| Crystal | Space group | System | Theory | Remark | Result |
|---|---|---|---|---|---|
| Cd5Zn3Se2Te6 | R3m | neutral Se interstitial, 48-atom cell, from the pure elements | PET-OMat-S (machine-learned potential) | - | formation energy 0.74 eV |
| tellurantimony (Sb2Te3) | - | substitutional lutetium on the antimony site, 1 of 14 replaced | PBEsol+D3(BJ) | doubtful: it includes the strain energy of another functional's geometry | substitution energy -2.58 eV |
| Sc2MoO6 | P4_2/mnm, tetragonal | V_Mo^0 center, periodic cell with 36 atoms | r²SCAN | - | average outward displacement of the defect's nearest neighbors -0.180 Å; maximum host-atom displacement 2.132 Å |
| La3As2S | Immm, orthorhombic | (010) slab, 9.0 Å thick film | HSE | - | vacuum work function 2.81 eV |